Calculated properties

According to DFT (r2SCAN), CoRh2Te2 (Ibam) has a mean atomic volume of 17.3 Å^3/atom. According to DFT (r2SCAN), NaPd(SO$_{4}$)$_{2}$ (C2/m) has a spacing between the uppermost valence band and the next one of like spin of 0.31 eV. According to DFT (r2SCAN), LiPaAsN (P4/nmm) has a valence-band hole effective mass within the ab plane of 0.26 m0 and a m*$_{h}$,∥c of 0.60 m0. According to DFT (r2SCAN), Ni$_{4}$PdCu (C2/m) has a main component V$_{zz}$ of the EFG tensor at Pd of -1.90 ×10²¹ V/m², a Pd quadrupolar asymmetry parameter η$_{Q}$ of 0.26, an absolute value of the nuclear quadrupole coupling constant of palladium of 30.4 MHz, a Pd NQR frequency ν$_{NQR}$ (highest line) of 8.99 MHz, a main component V$_{zz}$ of the EFG tensor at Cu of -1.10 ×10²¹ V/m² and a Cu quadrupolar asymmetry parameter η$_{Q}$ of 0.24.